{"compound": "β-InSe", "system": "2D form, 1 layer", "method": "rVV10", "formation energy [eV/atom]": -0.41}